| crystal | symmetry | system | theory | remark | ordinary low-field Hall coefficient RH for B ∥ a at 295 K (negative for electrons) [×10⁻¹⁰ m³/C] | low-field ordinary Hall constant at 295 K for a field applied along the b direction (positive if hole-like) [×10⁻¹⁰ m³/C] | ordinary Hall coefficient R0 in the low-field limit (T = 295 K, H ∥ c, negative for electrons) [×10⁻¹⁰ m³/C] | orientation-averaged normal Hall coefficient at 295 K (low field, negative for n-type conduction) [×10⁻¹⁰ m³/C] |
|---|---|---|---|---|---|---|---|---|
| orthorhombic CuZrGe | #62 | r2SCAN cell and atomic positions, with c > a > b | r²SCAN + SOC + Boltzmann transport with a constant relaxation time | the same calculation in r2SCAN missed its lab check on Hall coefficients for a constant mean free path | 4.39 | 3.54 | 2.90 | 3.61 |
| orthorhombic NiSc3C4 | #71 | r²SCAN geometry, a < b < c setting | PBEsol + Boltzmann transport with a constant relaxation time | the same calculation in r2SCAN missed its lab check on Hall coefficients for a constant mean free path; the mean Hall coefficient's sign depends on the scattering that is assumed; so anisotropic that a polycrystal's value can lie far from the mean | 0.957 | 1.07 | 5.08 | 2.37 |